- InGa₃Se₂S₂ [Pm], sheet, 1-layer-thick film: HSE06@PBE calculated E_g (direct) 2.875 eV